According to r2SCAN+D4, a neutral Al vacancy (site 5 of 5) in Al5As4Sb in Cm (50-atom cell) (remark: doubtful: the moment doesn't fit the electron count, so bands are partly filled on this k-mesh) has a net spin moment of the cell of 0.745 μB and a largest spin moment on one atom of 0.261 μB. According to r2SCAN+D3(BJ)-ATM, a neutral Cs vacancy (9-fold site) in Cs3IrF6 in C2/m (30-atom cell) has a net spin moment of the cell of 1 μB. According to r2SCAN+D3(BJ)-ATM, a neutral Zn vacancy (V_{Zn}) (site 4 of 7) in HgZn7S4Te4 in No. 156 (48-atom cell) (remark: doubtful) has a net spin moment of the cell of 0.342 μB and a largest spin moment on one atom of 0.034 μB. According to DFT (r2SCAN), Sb incorporated on the Se sublattice (Sb_{Se}) (next to 3 Mg and 1 Zn) in Mg2CdZn2Se5 in No. 44 (10% Sb) has a net spin moment of the cell of 1 μB and a largest spin moment on one atom of 0.292 μB. According to DFT-PBEsol, Sn incorporated on the Bi sublattice (Sn_{Bi}) in K2AgBi in No. 63 (1 in 8) has a net spin moment of the cell of 1 μB and a largest spin moment on one atom of 0.221 μB. According to DFT-PBEsol, Zr incorporated on the Lu sublattice (Zr_{Lu}) (site 2 of 3) in YLuO3 in No. 8 (1 in 6) has a net spin moment of the cell of 0.958 μB and a largest spin moment on one atom of 0.257 μB. According to DFT-PBEsol, a neutral Al vacancy (V_{Al}) in LiAlSe2 in No. 122 (32-atom cell) has a net spin moment of the cell of 1 μB and a largest spin moment on one atom of 0.192 μB. According to AM05, a neutral Ge vacancy (V_{Ge}) (site 2 of 7) in Ge7Si in No. 6 (32-atom cell) (remark: doubtful: the moment doesn't fit the electron count, so bands are partly filled on this k-mesh) has a net spin moment of the cell of 0.515 μB and a largest spin moment on one atom of 0.094 μB. At the LAK level, Sb incorporated on the Se sublattice (Sb_{Se}) in ZnAlAsSe in No. 160 (1 in 7) (remark: doubtful: the moment doesn't fit the electron count, so bands are partly filled on this k-mesh) shows a net spin moment of the cell of 0.865 μB and a largest spin moment on one atom of 0.150 μB. At the WC level, vanadium incorporated on the Zr sublattice in ZrSnS4 in No. 4 (1 in 4) shows a net spin moment of the cell of 1 μB and a largest spin moment on one atom of 0.964 μB. At the DFT-PBEsol level, a neutral Cu vacancy in Co4NiCu in P-6 (36-atom cell) (remark: doubtful) shows a net spin moment of the cell of 43.01 μB. At the DFT (r2SCAN) level, Li incorporated on the Ge sublattice (Li_{Ge}) in Ni2GeO4 in No. 227 (1 in 4) shows a net spin moment of the cell of 13 μB and a largest spin moment on one atom of 1.593 μB. At the DFT (LDA) level, Sb incorporated on the Ca sublattice (Sb_{Ca}) in cubic pyrochlore Ca2Ta2O7 (1 in 8) (remark: doubtful) shows a net spin moment of the cell of 0.408 μB and a largest spin moment on one atom of 0.055 μB. According to PBEsol+U, a neutral Cs vacancy (V_{Cs}) in Cs2UBr6 in No. 225 (36-atom cell) has a net spin moment of the cell of 7 μB. At the DD-RSH-CAM level, a neutral Cs interstitial in CsGaH4 in Pnma (48-atom cell) (remark: doubtful) shows a net spin moment of the cell of 1 μB. According to DFT (r2SCAN), a neutral Na-on-In antisite defect (Na_{In}) (site 2 of 2) in Na2In2GeSe6 in No. 9 (44-atom cell) has a net spin moment of the cell of 2 μB and a largest spin moment on one atom of 0.341 μB.